DFT results

## Fe6NiGaN (F-43m)
r2SCAN meta-GGA results
largest atomic magnetic moment: 2.56 μB
magnetic polarization J: 1.87 T
magnitude of the spin polarization at the Fermi level: 66 %

## Mn4Co5Ga (P4/mmm)
r2SCAN meta-GGA results
formation energy per atom: -0.14 eV atom⁻¹

## CsIr2Si2 (I4/mmm), without spin polarization
r2SCAN+rVV10 results
formation energy per atom: -0.47 eV atom⁻¹

## NH4InSeS (P212121)
r2SCAN+rVV10 results
crystal density: 3.34 g/cm3
E_compound − E_competing phases: -28 meV per atom
cohesive energy of the solid: 3.33 eV atom⁻¹

## Be7PbGe8P16 (P-4)
r2SCANh results
formation energy per atom: -0.22 eV atom⁻¹

## NaSrTaSiO6 (F-43m)
HSE06 hybrid DFT results
calculated lowest direct bandgap: 4.92 eV
calculated band gap with SOC: 4.81 eV
crystal density: 6.45 g/cm3
E_compound − E_competing phases: 118 meV per atom

## ThPd4Pt8 (I4/mmm)
r2SCAN meta-GGA results
net magnetization: 0.00 μB/atom

## YAl3 (P63/mmc)
r2SCAN meta-GGA results
crystal density: 3.66 g/cm3
E_compound − E_competing phases: 15 meV per atom
Fermi-level density of states: 0.24 per eV per atom
expt.: YAl3 (hexagonal, high-temperature): density 3.6 g/cm³